We ran vdW-DF2 on TiSiTa2C4 (space group P2/m) and found that its N(E) within ~0.2 eV of EF is 0.373 states/eV per atom.
We ran HSE06 hybrid DFT on cubic SnGaCo (space group F-43m) and found that its N(E) within ~0.2 eV of EF is 0.473 states/eV per atom and its mean Fermi velocity ⟨vF⟩ is 8.596 10⁵ m/s.
When rhombohedral Sn4Au2Pd (space group R-3m) ([0001] axis strained uniaxially by +1%) is calculated with DFT-LDA, the N(E) within ~0.2 eV of EF is 0.426 states/eV per atom.
When orthorhombic Si4C3Ge (space group Pmm2) (biaxially strained by +1% in the (001) plane) is calculated with DFT (PBEsol), the N(E) within ~0.2 eV of EF is 0.099 states/eV per atom and the average in-plane stress (σxx + σyy)/2 (tensile > 0) is 2.962 GPa.
We ran OFR2 on orthorhombic WTi5 (space group Cmmm) and found that its N(E) within ~0.2 eV of EF is 1.450 states/eV per atom.
When La2Ge2Se (space group R-3m) is calculated with HSE12, the N(E) within ~0.2 eV of EF is 0.242 states/eV per atom.
When cubic Pt7Hf (space group Fm-3m) is calculated with DFT-LDA, the N(E) within ~0.2 eV of EF is 0.966 states/eV per atom.
When Zn3Te2Se (space group Immm) is calculated with r2SCAN meta-GGA, the N(E) within ~0.2 eV of EF is 0.313 states/eV per atom.
We ran rVV10 on rhombohedral NbS2 (space group R-3m) (under an applied pressure of 1 GPa) and found that its N(E) within ~0.2 eV of EF is 0.647 states/eV per atom and its mean Fermi velocity ⟨vF⟩ is 4.116 10⁵ m/s.
When Au2Cu2SnSb (space group I4mm) (+2% biaxial strain in the (001) plane) is calculated with r2SCAN meta-GGA, the N(E) within ~0.2 eV of EF is 0.277 states/eV per atom and the average in-plane stress (σxx + σyy)/2 (tensile > 0) is 1.536 GPa.
We ran r²SCAN+SOC on YbNi4Cd (space group F-43m) (-3% biaxial strain in the (111) plane) and found that its N(E) within ~0.2 eV of EF is 2.745 states/eV per atom, its strain energy per atom is 23.07 meV per atom and its average in-plane stress (σxx + σyy)/2 (tensile > 0) is -9.418 GPa.
When HfTiGe2 (space group R-3m) is calculated with BEEF-vdW, the N(E) within ~0.2 eV of EF is 0.289 states/eV per atom and the mean Fermi velocity ⟨vF⟩ is 3.908 10⁵ m/s.